| formula | space group | system | theory | remark | result |
|---|---|---|---|---|---|
| Ge4SSe7 | - | sheet | DFT (PBE) | doubtful | near-Fermi-level density of states (DOS, window half-width ≈ 0.2 eV) 0.204 states/eV per atom |
| Co2CaGe2 | I4/mmm | - | AM05 | - | near-Fermi-level density of states (DOS, window half-width ≈ 0.2 eV) 0.461 states/eV per atom |
| Ni6FeMn | P4/mmm | - | PW91 | - | near-Fermi-level density of states (DOS, window half-width ≈ 0.2 eV) 0.794 states/eV per atom; spin polarisation in the vicinity of the Fermi level -34.96 %; largest on-site spin moment 3.297 Bohr magnetons |
| MoTi3N2 | Imm2 | -3% (100) biaxial strain | DFT-LDA | doubtful: the average over energy may be far from the value at the Fermi level itself, and can even change the other way | near-Fermi-level density of states (DOS, window half-width ≈ 0.2 eV) 0.673 states/eV per atom |
| TaSi | Cmmm | - | PW91 | - | near-Fermi-level density of states (DOS, window half-width ≈ 0.2 eV) 0.419 states/eV per atom; average electron speed at the Fermi level 8.116 10⁵ m/s |
| barium iron niobate | P4/mmm | - | r2SCAN+rVV10 | not the ground state | near-Fermi-level density of states (DOS, window half-width ≈ 0.2 eV) 0.137 states/eV per atom; spin polarisation in the vicinity of the Fermi level -49.10 %; largest on-site spin moment 3.995 Bohr magnetons |
| NiZr2 | I4/mcm | under 1.5 GPa | DFT (PBE) | - | near-Fermi-level density of states (DOS, window half-width ≈ 0.2 eV) 1.008 states/eV per atom |
| InAuCs2Br6 | Fm-3m | under 1.5 GPa | DFT (PBE) | - | near-Fermi-level density of states (DOS, window half-width ≈ 0.2 eV) 0.161 states/eV per atom |